Computed values

Ir2Rh in P-3m1 by r2SCAN => a-axis length 2.708 Å, c-axis lattice parameter 6.633 Å, density 19.21 g/cm3, avg. NN distance r_NN 2.703 Å, shortest interatomic distance 2.701 Å
PdAuAgIn (100) surface in I-4m2, #119, 4.2 Å thin film by r2SCAN+SOC => density of states within about 0.2 eV of the Fermi energy 0.348 states/eV per atom
BiGaSe3 (010) surface in P2_1/m, #11, 11.7 Å thin film by LDA (remark: doubtful: it includes the strain energy of another functional's geometry) => E_surf 0.3 J/m2
Cd8S6TeSe in Pm, #6 by HSE06 => density 4.976 g/cm3, avg. NN distance r_NN 2.571 Å, a-axis length 7.347 Å, unit-cell parameter b 4.244 Å, c-axis lattice parameter 14.11 Å, angle between the a and c axes of the conventional cell 100.0 degrees